r2SCAN+rVV10 gives Ti2CoIrAs2 (P-4m2) (remark: doubtful: it includes the strain energy of another functional's geometry) an energy of mixing from TiIrAs and TiCoAs in the F-43m structure of 25.81 meV/atom.